Calculations on an O atom (bonded to 1 In and 3 Zn; to 2 In and 2 Zn without the defect; 3.54 Å from the defect) at an O vacancy (charge +2; the missing O was bonded to 1 In and 3 Zn; nearest metals Zn at 2.1 Å, In at 2.2 Å, Zn at 2.7 Å, Zn at 2.8 Å and Ga at 3.3 Å) in low-density non-crystalline InGaZnO4 (mass density 5.53 g/cm³) with HSE06 on r2SCAN geometries (remark: such values missed their lab check; a learned potential made the glass; the sign means little, as η is near 1) yield a ¹⁷O QCC (C_Q) of 1.42 MHz. With HSE06 on r2SCAN geometries, we obtain for an O atom (of a hydroxyl; neighbours Ga at 1.97 Å (which has 5 O), Zn at 2.10 Å (4 O), Zn at 2.21 Å (4 O); H at 0.971 Å; 0.97 Å from the defect) at interstitial H (charge +1; as a hydroxyl; nearest metals Ga at 2.3 Å, Zn at 2.4 Å, Zn at 2.5 Å, Zn at 2.6 Å and In at 3.1 Å) in In-Ga-Zn oxide (amorphous, 1:1:2 metal atomic ratio) (remark: such values missed their lab check; a learned potential made the glass) a ¹⁷O QCC (C_Q) of -5.55 MHz and an EFG tensor asymmetry of 0.44. Calculations on an O atom (bonded to 3 In; 2.57 Å from the defect) at an O vacancy holding two H (charge +2; as one H on metal and a hydroxyl; the missing O was bonded to 4 In; nearest metals In at 1.9 Å, In at 2.2 Å, In at 2.3 Å, In at 2.3 Å and Zn at 3.5 Å) in amorphous InZnO_x (In/Zn = 1/1) with LAK on r2SCAN geometries (remark: such values missed their lab check; a learned potential made the glass) yield a ¹⁷O QCC (C_Q) of -3.09 MHz. With r²SCAN, we obtain for an O atom (bonded to 1 In and 2 Ga; 3.64 Å from the defect) (the higher in coupling of 2 such) at interstitial H (charge -1; as a hydroxyl; nearest metals Ga at 2.5 Å, Ga at 2.6 Å, Zn at 2.6 Å, In at 2.8 Å and Ga at 2.8 Å) in In-Ga-Zn oxide (amorphous, 1:2:1 metal atomic ratio) (remark: such values missed their lab check; a learned potential made the glass; it may ionize in a larger cell; metals trap two of the electrons, and in HSE06 such forms are almost never as stable as charge +1) a ¹⁷O QCC (C_Q) of 5.30 MHz and an EFG tensor asymmetry of 0.46. With r2SCAN with semicore states, we obtain for an O atom (bonded to 3 In at 2.11 to 2.21 Å) in In-Ga-Zn oxide (amorphous, 2:1:1 metal atomic ratio) (undefected host, quenched structure no. 7) (remark: such values missed their lab check; a learned potential made the glass) a ¹⁷O QCC (C_Q) of 5.90 MHz. Calculations on an O atom (bonded to 3 In and 1 Ga; 2.76 Å from the defect) at interstitial H (charge +1; as a hydroxyl; nearest metals In at 2.5 Å, In at 2.6 Å, Ga at 2.6 Å, In at 2.6 Å and In at 2.7 Å) in amorphous In-Ga oxide (In:Ga = 2:1) with HSE06 on r2SCAN geometries (remark: such values missed their lab check; a learned potential made the glass) yield a ¹⁷O QCC (C_Q) of 2.17 MHz. With HSE06 on r2SCAN geometries, we obtain for an O atom (bonded to 3 In; 3.51 Å from the defect) at an O vacancy (charge 0; the missing O was bonded to 3 In; nearest metals In at 1.7 Å, In at 1.9 Å, In at 2.6 Å, Ga at 3.4 Å and Ga at 3.5 Å) in amorphous In-Ga oxide (In:Ga = 1:1) (remark: such values missed their lab check; a learned potential made the glass) a ¹⁷O QCC (C_Q) of 4.54 MHz. Calculations on an O atom (bonded to 1 In and 2 Ga at 1.84 to 2.14 Å) in amorphous In-Ga-Zn oxide (In:Ga:Zn = 2:2:1) (defect-free, quenched sample 8) with HSE06 on r2SCAN geometries (remark: such values missed their lab check; a learned potential made the glass) yield a ¹⁷O QCC (C_Q) of 6.57 MHz.